Calculated properties

## Fe-Co compound Fe$_{2}$Co (P$\bar{3}$m1), (10$\bar{1}$0) slab, 13.7 Å slab
DFT-PBEsol results
average nearest-neighbor distance ⟨d$_{NN}$⟩: 2.377 Å
film thickness t from the outermost nuclear positions: 12.47 Å
minimum interatomic distance: 2.260 Å

## uranium antimonide (Pm$\bar{3}$m), (110) slab, 10.4 Å slab
DFT-PBEsol results
average nearest-neighbor distance ⟨d$_{NN}$⟩: 3.129 Å
film thickness t from the outermost nuclear positions: 8.238 Å
minimum interatomic distance: 3.059 Å

## IST (P$\bar{3}$m1), (10$\bar{1}$0) slab, 3.7 Å slab
DFT-r2SCAN results
average nearest-neighbor distance ⟨d$_{NN}$⟩: 2.940 Å
film thickness t from the outermost nuclear positions: 3.371 Å
minimum interatomic distance: 2.931 Å

## barium calcium sulfide Ba$_{2}$CaS$_{3}$ (Immm), (010) slab, 12.3 Å slab
DFT-HSE06 results
average nearest-neighbor distance ⟨d$_{NN}$⟩: 2.980 Å
film thickness t from the outermost nuclear positions: 9.394 Å
minimum interatomic distance: 2.894 Å

## hafnium tantalum silicide Hf$_{2}$TaSi$_{2}$ (P4/mbm), (100) slab, 13.6 Å slab
DFT-r2SCAN results
average nearest-neighbor distance ⟨d$_{NN}$⟩: 2.574 Å
film thickness t from the outermost nuclear positions: 12.31 Å
minimum interatomic distance: 2.424 Å

## CsSnSbBr$_{6}$ (P312), (11$\bar{2}$0) slab, 7.4 Å slab
DFT-PBEsol results
average nearest-neighbor distance ⟨d$_{NN}$⟩: 2.766 Å
film thickness t from the outermost nuclear positions: 6.259 Å
minimum interatomic distance: 2.554 Å

## Rh-Cu compound RhCu (I4$_{1}$/amd), (100) slab, 11.1 Å slab
DFT-r2SCAN results
average nearest-neighbor distance ⟨d$_{NN}$⟩: 2.554 Å
film thickness t from the outermost nuclear positions: 9.264 Å
minimum interatomic distance: 2.539 Å

## Pd-Sn compound Pd$_{13}$Sn$_{2}$ (P$\bar{1}$), (001) slab, 15.4 Å slab
DFT-r2SCAN results
average nearest-neighbor distance ⟨d$_{NN}$⟩: 2.730 Å
film thickness t from the outermost nuclear positions: 14.61 Å
minimum interatomic distance: 2.644 Å